Calculated properties

r²SCAN gives TlAl(SO4)2 (space group P-3m1) (remark: has imaginary modes) an ε_∞ of 2.57, a real part of the refractive index of 1.60, a Δn of 0.005, a sub-gap reflectivity R of 0.054, an electronic part of the polarisability (α_el) of 14.2 Å³ per formula unit and a highest polar LO phonon frequency of 1293 cm⁻¹.